DFT results

At the GGA-PBE level, P$_{\mathrm{As}}$ in Cu$_{4}$SbAs [P4mm] (1-in-4 doping, with +2.25% equibiaxial strain parallel to (001)) shows a lattice parameter along the a axis of 4.022 Å, a lattice constant c of 5.893 Å, a mean distance between the dopant and its 9 nearest neighbours of 2.634 Å and a relative variation of the volume per atom of -0.623 %.
At the rigid-ion Morse (force field) level, TiSnO4 [P63mc] (remark: doubtful: the cell and its end members may not have kept one structure) shows an E$_{mix}$ (ref. TiO$_{2}$ and SnO$_{2}$, both P63/mmc) of -1.504 meV atom⁻¹.
According to PET-OMat-S (machine-learned potential), Ta$_{3}$NbP$_{4}$ (tantalum niobium phosphide) [C2] has an arithmetic mean of the Voigt and Reuss shear moduli of 113.0 GPa, a Hill-averaged Young's modulus of 285.7 GPa, a largest normal-mode wavenumber at the simulation cell's Brillouin-zone center of 398.2 cm^-1, an E$_{mix}$ (ref. NbP and TaP, both I41md) of -0.051 meV atom⁻¹, a Poisson's ratio (Hill) of 0.265 and a longitudinal sound speed in the polycrystalline material of 5.982 km/s.
According to r²SCAN+D4, a (100)-oriented surface of MgZn$_{4}$O$_{5}$ (magnesium zinc oxide) [C2/m] (17.4 Å thick layer) has a VBM depth below vacuum of 4.9 eV.